Computed values

Crystal	Case	Method	Remark	Result
near-interfacial V_O in an amorphous ZrO2/Al2O3 bilayer, both layers amorphous	0.9 Å from interface 1 on the amorphous Al2O3 side	r2SCAN	one site in one model; a metastable level in HSE06; includes a wider rearrangement of the stack; the same calculation in HSE06 missed its lab check	transition level above valence band of amorphous ZrO2 (+1/0) 3.02 eV
V_O + F near the interface of a-ZrO2 on a-SiO2	0.3 Å from interface 1 on the amorphous ZrO2 side	HISS	one site in one model; the glass itself may hold the carrier; the same calculation in HSE06 missed its lab check	transition level above valence band of amorphous ZrO2 (+1/0) 5.23 eV; transition level above valence band of amorphous ZrO2 (0/-1) 5.62 eV